DFT results

Q: What does hybrid DFT (HSE06) give for Ar(i) in trigonal tellurium?
A: The nearest-neighbour distance dNN of Ar (neighbour: Te), charge 0 is 3.10 Å.

Task: estimate the r²SCAN on r²SCAN+rVV10 geometries result for a V atom (in C6H14O3V; bonded to 3 O, and to O of the surface) of the adsorbed product of the step O-H* + VO(OiPr)3 → O-VO(OiPr)2* + iPrOH on hydroxylated α-Al2O3(0001) termination with 15.3 μ-OH/nm² (coverage 0.73 per nm²) (remark: the product may have lower forms; less sure, as electrons probably drifted into a level that the hole pulls down).
Answer: Bader charge of V with the core hole (hole charge included) 1.88 e and screening electrons gained by the adsorbate with the core hole (Bader count, which overstates charge transfer) 0.53

Task: estimate the DFT (r2SCAN) result for W(Ta) in Ta5N6 (P6_3/mcm, no. 193) (the lowest of the inequivalent sites).
Answer: W Bader charge 1.58 e, magnetic moment on the W atom 0 μB, trace of the relaxation volume tensor 0.3 Å³, closest W-N contact 2.18 Å and closest W-Ta contact 2.77 Å

Q: What does r²SCAN molecular dynamics give for one impact of a neutral 5 eV H atom on (100)-oriented silicon with 13.5 × 10¹⁴ fluorine atoms/cm² added to its bare p(2×2) asymmetric-dimer surface (incident along the normal, aimed at a point 0.1 Å from the highest Si atom, on a line that passes 1.30 Å from F 0.8 Å above the top and 1.50 Å from F 0.6 Å above the top, slab at 0 K) (remark: not checked against measurements; one trajectory, not a mean)?
A: The number of slab bonds that remain broken is 0.00.

Task: estimate the PBEsol on r²SCAN geometries result for dissolved Cr in Ti5Si3 (P63/mcm) (rich limits set by the pure elements or spontaneous vacancies, ignoring other compounds) (remark: the same calculation in r2SCAN missed its lab check).
Answer: equilibrium Ea for Ti-vacancy-assisted diffusion from the ground-state site, Ti-rich 6.06 eV and equilibrium activation energy Q for diffusion via Ti vacancies in the Si-rich limit, measured from its lowest-energy site 4.72 eV

Task: estimate the LAK on r²SCAN geometries result for an In atom (bonded to 6 O at 2.12 to 2.35 Å) in amorphous In-Ga-Zn oxide (In:Ga:Zn = 2:1:2) (defect-free, quenched sample 6) (remark: such values missed their lab check, which had only other elements; a learned potential made the glass).
Answer: C_Q(¹¹⁵In) 93 MHz

Q: What does transition-state theory on HSE06-D3(BJ)//r²SCAN+rVV10 give for the reaction Sn-O-H* + ZnEt2 → Sn-O-ZnEt* + C2H6 (next cycle's ligand exchange; following O-H* + SnCl4 → O-SnCl3* + HCl and then O-SnCl3* + H2O → O-SnCl2(OH)* + HCl and then O-SnCl2(OH)* + H2O → O-SnCl(OH)2* + HCl and then O-SnCl(OH)2* + H2O → O-Sn(OH)3* + HCl; the grafted Sn is bonded to one O and one OH of the surface) on α-cristobalite SiO2(101) with 4.9 single silanols per nm² (1.63 nm² cell) (remark: r2SCAN+rVV10 missed its lab check on barriers; the starting surface has a lower form)?
A: The log_10 r for barrier crossing from the gas phase (r in s⁻¹ per unoccupied site, p = 1 Torr, T = 100 °C) is 1.9, the log_10 r for barrier crossing from the gas phase (r in s⁻¹ per unoccupied site, p = 1 Torr, T = 200 °C) is 1.7, the log_10 r for barrier crossing from the gas phase (r in s⁻¹ per unoccupied site, p = 1 Torr, T = 300 °C) is 1.6, the log_10 r for barrier crossing from the gas phase (r in s⁻¹ per unoccupied site, p = 1 Torr, T = 400 °C) is 1.5, the log10 of the rate constant (s⁻¹) for reaction from the adsorbed state at 100 °C is 3.6 and the log10 of the rate constant (s⁻¹) for reaction from the adsorbed state at 200 °C is 5.6.

Q: What does PBE0-D3(BJ)//ωB97X-D3(BJ) give for the ligand-exchange pathway from ReF6 + AlH3 to ReHF5 + AlH2F in the gas phase (remark: not checked against measurements; strong spin-orbit coupling is left out)?
A: The transition-state enthalpy (298 K, doublet, step 1 of 2) relative to infinitely separated reactants is -7.7 kJ/mol.

Q: What does hybrid DFT (HSE06) give for a Ga vacancy near the interface of a SiO2 layer on a GaN(1-100) substrate (6.2 Å into the GaN from interface 2, at a site bonded to 4 N, Fermi level at the VBM of GaN, against α-Ga) (remark: one site in one model; the defect moves or rebonds away from this site; a hybrid's energy for a metal is a doubtful reference; not checked against measurements)?
A: The defect formation energy E_f for q = +3 is 5.40 eV and the defect formation energy E_f for q = +2 is 6.01 eV.

Task: estimate the r²SCAN+rVV10 result for a single S adatom on W(211) (remark: not checked against measurements; the program warned about an electronic state; the slab's magnetism may be an artefact).
Answer: E_ads (vs. isolated atom, negative = bound) -6.251 eV

Q: What does RPBE//rev-vdW-DF2 give for Cl transfer to the surface, SiCl3OC(CH3)(CHC(CH3)(O))* → SiCl2OC(CH3)(CHC(CH3)(O))* + Cl*, on Co/Si-terminated CoSi2(110) (remark: not checked against measurements; a lower, chelated state may have been missed)?
A: The reaction energy with each species adsorbed separately is -0.63 eV.

Q: What does rev-vdW-DF2 give for W(CH3) on the Si-precovered (14.5 atoms nm⁻²), Si-terminated tetragonal WSi2(112) surface (1.24 nm² cell) (remark: this method missed its lab check on clean surfaces; the surface itself rearranges; the search may have missed a lower arrangement of the layer)?
A: The formation energy with W(s), CH4(g) and H2(g) as reference states is 1.06 eV and the ΔE_ads relative to the clean surface (positive = weaker adsorption) is 0.07 eV.

Q: What does r²SCAN ΔSCF on r²SCAN+rVV10 geometries give for a Si atom (bonded to 4 Br, and to O of the surface) of intact adsorbed SiBr4 on O-precovered Ru(0001) (0.25 ML, hcp sites, 2×2) (coverage 0.99 per nm²) (remark: not checked against measurements; at best metastable, as a reacted form is lower)?
A: The EB(Si 2p3/2) + Φ(adsorbate-free surface) − EB(Si 2p3/2 of Si bonded to 4 Br in gas-phase SiBr4) is -2.27 eV, the silicon 2p3/2 chemical shift (initial-state part, relative to silicon bonded to 4 Br in SiBr4 vapour, after adding the work function of the surface without adsorbates) is 0.70 eV and the final-state (FS) term of the Si 2p3/2 CLS (ref. Si bound to 4 Br in SiBr4 gas, adsorbate-free surface WF added) is -2.97 eV.

Task: estimate the HSE06-D3(BJ)//r²SCAN+rVV10 result for the etch step (*Ge)2(*GeH)Si(OH) + HF(g) + H2O(g) → (*Ge)2SiF(OH) + *GeH2 + H2O(g) (HF breaking the Si-Ge dimer bond, with H2O as the proton's relay) on OH/H-terminated Si0.5Ge0.5(100) (OH on Si and H on Ge in each dimer, alternating sides of the row) (at the Si that starts bonded to O at 1.66, Ge at 2.39, Ge at 2.39 and Ge at 2.46 Å, whose 2.46 Å bond breaks, 1.22 nm² cell) (remark: not checked against measurements; one random arrangement of the alloy).
Answer: ΔE_ads of the co-adsorbed reactant pair (negative if favorable) -1.21 eV, E_rxn (non-interacting products minus non-interacting reactants) -1.24 eV, rxn energy (sep. reactants → sep. products, best site found) -1.31 eV, energy of the adsorbed products relative to the separated reactants -1.51 eV and desorption energy E_des of the volatile product 0.27 eV

Q: What does rev-vdW-DF2 give for SiCl3 adsorbed on Si-terminated NiSi2(111) precovered with 15.6 Ni per nm² (1.15 nm² cell)?
A: The d_min(Cl–Ni), adsorbate Cl to surface Ni is 2.30 Å, the d_min(Si–Ni), adsorbate Si to surface Ni is 2.20 Å and the largest Cl-Si bond length inside the adsorbate is 2.21 Å.

Task: estimate the r²SCAN+rVV10 result for an isolated Ti atom adsorbed on graphene at +1.5% biaxial strain.
Answer: nearest-neighbour distance to C at the saddle point for the most facile hop 2.22 Å, height above the topmost atom of the clean surface at the saddle point of the lowest-barrier hop 2.12 Å, Bader charge at the transition state of the lowest-barrier hop 0.70 e and magnitude of the adatom's Hirshfeld spin moment at the transition state of the lowest-barrier hop 2.87 μB

Task: estimate the RPBE//rev-vdW-DF2 result for AlH(CH3)2 adsorbed on Al/Ni-terminated NiAl(110) precovered with 1.2 iPr-dad per nm² (1.64 nm² cell, iPr-dad: 1,4-diisopropyl-1,4-diazabutadiene) (remark: the same calculation in rev-vdW-DF2 missed its lab check on clean surfaces).
Answer: energy of adsorption (negative = exothermic) -0.76 eV

Q: What does r²SCAN with half a core hole give for an O atom (neighbours Zn at 1.98 Å (which has 4 O), Zn at 2.02 Å (4 O), Zn at 2.10 Å (3 O), Zn at 2.16 Å (4 O), Zn at 2.30 Å (4 O); 2.86 Å from the defect) at an O vacancy (charge 0; the missing O was bonded to 4 Zn; nearest metals Zn at 1.5 Å, Zn at 1.5 Å, Zn at 1.9 Å, Zn at 2.4 Å and Zn at 3.4 Å) in amorphous Ga-Zn oxide (Ga:Zn = 1:5) (1 eV broadening, energy scale calibrated to ZnO's measured peak) (remark: such values missed their lab check; a learned potential made the glass)?
A: The X-ray absorption onset E_onset at the O K edge (0.25 Mb criterion) is 531.09 eV, the center of gravity of the O K-edge absorption from 528 to 548 eV is 538.59 eV, the photon energy of the 1st of 3 absorption maxima at the oxygen K edge is 534.2 eV, the O K-edge NEXAFS peak energy (2nd peak out of 3) is 538.1 eV and the O K-edge absorption peak energy (3rd of 3 peaks) is 546.9 eV.

Task: estimate the LAK with a full core hole on r²SCAN geometries result for an O atom (neighbours Ga at 1.81 Å (which has 4 O), Zn at 1.94 Å (4 O), Zn at 2.02 Å (4 O), Zn at 2.21 Å (4 O)) in amorphous Ga-Zn-O with Ga:Zn = 1:2 (defect-free, quenched sample 4, 1 eV broadening, energy scale calibrated to ZnO's measured peak) (remark: such values missed their lab check; a learned potential made the glass).
Answer: X-ray absorption onset E_onset at the O K edge (0.25 Mb criterion) 532.15 eV, center of gravity of the O K-edge absorption from 528 to 548 eV 538.64 eV, photon energy of the 1st of 3 absorption maxima at the oxygen K edge 534.8 eV, O K-edge NEXAFS peak energy (2nd peak out of 3) 537.3 eV and O K-edge absorption peak energy (3rd of 3 peaks) 541.7 eV

Q: What does rev-vdW-DF2 give for the Rh(CH2CHCH2)(CO)2* + O* → Rh(CO)2* + CH2CH(CH2)O* step on the (100) surface of Rh (remark: the saddle is only one stage's, and another may be higher; a much lower path may exist; DFT didn't follow the whole path)?
A: The d(Rh–C) at the transition state for the bond being cleaved is 2.16 Å, the C-O bond length in the transition state (forming bond) is 2.05 Å, the magnitude of the TS imaginary frequency with the slab atoms held fixed is 333 cm-1, the total net Bader charge of the adsorbed species in the TS geometry is -0.78 e and the ZPE correction to the forward barrier is -0.01 eV.

Q: What does LAK on r²SCAN geometries give for a Zn atom (bonded to 5 O; 2.46 Å from the defect) at interstitial H (charge -1; as a hydroxyl; nearest metals Zn at 2.3 Å, Zn at 2.4 Å, Zn at 2.5 Å, Zn at 2.5 Å and Zn at 2.5 Å) in amorphous In-Zn-O with In:Zn = 1:3 (remark: such values missed their lab check; a learned potential made the glass; it may ionize in a larger cell; metals trap two of the electrons, and in HSE06 such forms are almost never as stable as charge +1)?
A: The zinc-67 quadrupolar coupling C_Q is 13.5 MHz.

Q: What does r²SCAN with HSE06 band edges give for interstitial Ta in MgZn7Se8 (F-43m) (an ordered alloy) (remark: a lower state may be missing; a charge may not be stable; a further charge may be stable)?
A: The q_max (stable charge states) is 5 e.

Q: What does r²SCAN ΔSCF on HSE06 geometries give for a Si atom (bonded to 2 O at 1.62 to 1.63 Å and 2 Ge at 2.36 Å; bonded to the added O; 0.4 Å into the Si0.75Ge0.25 from the Si0.75Ge0.25/SiO2 interface at the channel's lower face) at a Si dangling bond (backed by two Ge and one O) with added OH (charge 0; 0.4 Å into the amorphous SiO2 from the Si0.75Ge0.25/SiO2 interface at the channel's lower face) in a stack of HfO2/SiO2 bilayer on (001)-oriented Si0.75Ge0.25 epitaxially strained to the Si lattice (remark: atoms' shifts narrowly missed their lab check; one small model of the interface; the alloy is an ordered stand-in; the frozen core made Si's shifts 12% too large in test molecules)?
A: The Si 2p core-level shift relative to the mean binding energy inside defect-free Si0.75Ge0.25 is 1.61 eV.

Task: estimate the HSE06 at r²SCAN's lattice result for Ca on Y's site next to interstitial H in cubic Y2O3 (Ia-3) (charge 0, C1 symmetry, local vibrational mode: the highest of 3, mainly a stretch of O-H).
Answer: harmonic vibrational frequency 3510 cm-1